dissociation step *CHCHCCHCHC → *CHCHCCH + *CHC on the (100) facet of Rh by RPBE//rev-vdW-DF2 (remark: not checked against measurements) => reaction energy (each species adsorbed separately) -0.10 eV